Calculated properties

Formula & Case & Theory & Remark & ¹⁷O quadrupolar coupling constant C_Q [MHz] & EFG asymmetry parameter η \\
\hline
a-InGaZnO$_4$ (low density, 5.24 g/cc) & O atom (bonded to 2 In and 1 Ga at 1.82 to 2.14 Å), defect-free, melt-quenched sample 4 & r2SCAN & such values missed their lab check; a learned potential made the glass & 4.92 & 0.75 \\